Simulation summary

crystal, space group, case, functional, unit-cell parameter a [Å], unit-cell edge length b [Å], c-axis length [Å], volumetric mass density [g/cc], nearest-neighbor distance averaged over all atoms [Å], smallest first-neighbour distance of silicon [Å]
PtPd₃Si₄, "Pm, #6", +1.2% isotropic strain within the (010) plane, DFT (r2SCAN), 5.646, 3.458, 6.149, 8.668, 2.442, 2.426